DFT results

Within DFT-HSE06, the (001) surface of double perovskite InIrO<sub>6</sub>Sr<sub>2</sub> (outermost layer 2 O, subsurface InIr, from the bulk band edges) is found to have a CBM depth below vacuum of 3.79 eV.